We ran r2SCAN+rVV10 on the band of the antisymmetric C-H stretch of CH3 bonded to Si (the higher in wavenumber of 2 such; 2 modes per cell) at the reacting site after the step O-H* + O-SiMe2(NMe2)* → (O)2SiMe2* + HNMe2 (earlier: SiMe2(NMe2)2 binds at O-H and loses NMe2 as HNMe2) on hydroxylated α-Al₂O₃(0001) (15.3 bridging OH/nm²) (in-plane cell area of 1.4 nm²) (remark: not checked against measurements; the product may have lower forms) and found that its IR intensity per cell with the field normal to the surface is 5.5 km/mol. When the band of the Si-O stretch of OH bonded to Si (mixed with the motion of the slab's own bonds; bend of OH bonded to Si; the higher in wavenumber of 2 such; 6 modes per cell) at the reacting site before the step O-MoOCl3* + H2O → O-MoOCl2(OH)* + HCl (earlier: MoOCl4 binds at O-H and loses Cl as HCl) on α-cristobalite SiO₂(101) surface with 4.9 single silanol groups per nm² (in-plane cell area of 1.6 nm²) is calculated with rev-vdW-DF2 (remark: not checked against measurements), the IR intensity per cell with the field normal to the surface is 590 km/mol. When the band of the symmetric N-H stretch of weakly hydrogen-bonded NH2 bonded to Hf and Si (one mode per cell) at the reacting site after the step N-H* + HfBr4 → N-HfBr3* + HBr on β-Si₃N₄(0001) with NH₂ and NH coverages of 6.0 and 6.0 nm⁻² (in-plane cell area of 1.5 nm²) is calculated with PBEsol (remark: not checked against measurements; the product may have lower forms; rough, from few k-points), the absolute IR intensity A per cell (E ∥ surface, both directions summed) is 120 km/mol. We ran rev-vdW-DF2 on the band of the Mo-O stretch of O bonded to Mo (one mode per cell) at the reacting site after the step O-H* + O-MoO2Cl* → (O)2MoO2* + HCl (earlier: MoO2Cl2 binds at O-H and loses Cl as HCl) on OH/H-terminated Si(100)-(2×1) (one of each per dimer, all OH on the same side of the dimer row) (in-plane cell area of 1.2 nm²) (remark: not checked against measurements; the product may have lower forms) and found that its IR intensity per cell with the field normal to the surface is 90 km/mol. When the band of the symmetric C-H stretch of CH2 bonded to O and Ru (one mode per cell) at the reacting site after the step OMe* → H2C=O* + H* (earlier: OMe is adsorbed alone) on uncovered (0001) face of ruthenium (in-plane cell area of 1.0 nm²) is calculated with r2SCAN+rVV10 (remark: not checked against measurements; the product may have lower forms), the IR intensity per cell with the field normal to the surface is 8.0 km/mol.